DFT results

Formula	Symmetry	Theory	Incompressibility [GPa]
rhombohedral As2 Au3 H3 La3 Sb1	R3	PET-MAD-S 1.6 (machine-learned potential)	75
trigonal Ir1 Li1 Se2	P-3m1	PET-OMat-S (machine-learned potential)	60
cubic Al1 Cs1 H4	F-43m	PET-OMAD-S (machine-learned potential)	8
V4Cr	I4/m	DFT-PBEsol	211
rhombohedral F6 Pb1 Ru1	R-3	SevenNet-0 (machine-learned potential)	9
BeAg2SnTe4	I-4	MACE-MPA-0 (machine-learned potential)	40
TaNb3Pd8	C2/m	DFT-PBEsol	225
orthorhombic Cu2 Y2 Zn1	Immm	DFT-PBEsol	82